Calculated properties

According to RPBE, Hf at the bcc Mo Σ9 (221)[11̄0] symmetric tilt GB (area per solute atom of 0.89 nm²) (remark: only its sign in r2SCAN was checked against measurements) has a Rice-Wang change in the work of separation per solute atom (negative if embrittling) (solute at its most stable site on either fracture surface) of 0.44 eV.

According to HSE06 ΔSCF on r2SCAN+rVV10 geometries, a Ga atom (in C2H6GaO; bonded to O and C, and to 2 O of the surface) of the adsorbed product of the step O-GaEt2* + H2O → O-GaEt(OH)* + C2H6 (earlier: GaEt3 binds at O-H and loses Et as C2H6) on hydroxylated rutile SnO₂(110) with 4.7 terminal and 4.7 bridging OH per nm² (at a coverage of 0.78/nm²) (remark: its lab check passed, but had no case like this; its calibration, in a metal, may not carry over; the product may have lower forms) has a core-level Ga 2p3/2 binding energy (from the vacuum level of the adsorbate-free surface, calibrated to one measured line) of 1122.80 eV.